DFT results

r²SCAN predicts that a Ga atom (bonded to 4 O; 2.66 Å from the defect) at interstitial H (charge -1; as a hydroxyl; nearest metals Ga at 2.2 Å, Zn at 2.3 Å, Ga at 2.7 Å, Ga at 2.7 Å and In at 3.0 Å) in InGaZnO4 (amorphous) (remark: such values missed their lab check; a learned potential made the glass; metals trap two of the electrons, and in HSE06 such forms are almost never as stable as charge +1) has a quadrupole interaction constant C_Q of the ⁷¹Ga nucleus of 14.7 MHz and an asymmetry parameter η of the electric field gradient tensor of 0.35.
LAK on r²SCAN geometries gives a Ga atom (bonded to 4 O; 3.78 Å from the defect) at interstitial H (charge -1; as a hydroxyl; nearest metals Ga at 2.4 Å, Ga at 2.7 Å, Ga at 2.8 Å, Ga at 2.9 Å and Ga at 3.1 Å) in Ga2O3 (amorphous) (remark: such values missed their lab check; a learned potential made the glass; metals trap two of the electrons, and in HSE06 such forms are almost never as stable as charge +1) a quadrupole interaction constant C_Q of the ⁷¹Ga nucleus of -12.2 MHz.